BeTe(001) covered by ZrSi was studied in r2SCAN with HSE06 band edges (remark: this method failed a lab check: a barrier's change between two contacts on one III–V crystal; this method failed a lab check: a barrier's change between two nitrides or other such compounds on Si or Ge), where its n-type SBH equals 1.55 eV and its p-type SBH equals 0.85 eV. Ge(001) covered by YPb$_3$ was studied in r2SCAN with HSE06 band edges (remark: this method failed its lab check), where its n-type SBH equals 0.23 eV and its p-type SBH equals 0.42 eV. Within r2SCAN with HSE06 band edges, YPd3 on CdTe(110) (remark: this method failed its lab check) is found to have an n-type SBH of -0.14 eV and a p-type SBH of 1.39 eV. Within r2SCAN+rVV10 with HSE06 band edges, a LaCd(110) contact to LaCrO3(100) (remark: this method failed a lab check: a barrier's change between two metals on one substrate) is found to have an n-type SBH of 1.16 eV and a p-type SBH of 3.24 eV. single-layer GaTe in contact with Sb(0001) was studied in r2SCAN+rVV10 with HSE06 band edges (remark: this method failed a lab check: a barrier's change between two contacts, against spectra), where its n-type SBH equals 0.442 eV and its p-type SBH equals 1.68 eV. Within r2SCAN+rVV10 with HSE06 band edges, a film of Ru(0001) on α-silicon nitride-type Si$_3$N$_4$(0001) is found to have an n-type SBH of 3.69 eV. Si(001) covered by Er$_3$Si$_5$, with As segregated at the interface was studied in r2SCAN with HSE06 band edges (remark: this method failed its lab check; 4f levels left out), where its n-type SBH equals 0.27 eV and its p-type SBH equals 0.85 eV. InP(001) covered by NbCr$_2$ was studied in r2SCAN with HSE06 band edges (remark: this method failed its lab check), where its n-type SBH equals 0.44 eV and its p-type SBH equals 0.89 eV. Within r2SCAN with HSE06 band edges, Si(111) covered by PtPb$_4$ (remark: this method failed its lab check) is found to have an n-type SBH of 0.53 eV and a p-type SBH of 0.59 eV. β-Ga$_2$O$_3$(001) covered by PdGe was studied in r2SCAN with HSE06 band edges (remark: this method failed its lab check), where its n-type SBH equals 1.04 eV and its p-type SBH equals 3.14 eV. Within r2SCAN with HSE06 band edges, AlGaN$_2$(000$\bar{1}$) covered by RhPb$_2$ (remark: this method failed its lab check) is found to have an n-type SBH of 2.84 eV and a p-type SBH of 1.35 eV. Si(001) covered by Mo$_3$Ga was studied in r2SCAN with HSE06 band edges (remark: this method failed its lab check), where its n-type SBH equals 0.53 eV and its p-type SBH equals 0.59 eV. a film of YPd$_3$(111) on SrMg$_2$N$_2$(0001) was studied in r2SCAN+rVV10 with HSE06 band edges (remark: this method failed a lab check: a barrier's change between two metals on one substrate), where its n-type SBH equals 1.64 eV and its p-type SBH equals 1.30 eV. P63/mmc Ti(0001) on Cmc21 Si2N2O(110) was studied in r2SCAN+rVV10 with HSE06 band edges (remark: this method failed a lab check: a barrier's change between two metals on one substrate), where its n-type SBH equals 2.99 eV and its p-type SBH equals 3.66 eV. Si(110) covered by MoSi$_2$, with Zr segregated at the interface was studied in r2SCAN with HSE06 band edges (remark: this method failed its lab check), where its n-type SBH equals 0.44 eV and its p-type SBH equals 0.68 eV. Within r2SCAN+rVV10 with HSE06 band edges, a film of YB$_2$(10$\bar{1}$1) on LaLuO$_3$(100) (remark: this method failed a lab check: a barrier's change between two metals on one substrate) is found to have an n-type SBH of 2.19 eV and a p-type SBH of 4.36 eV.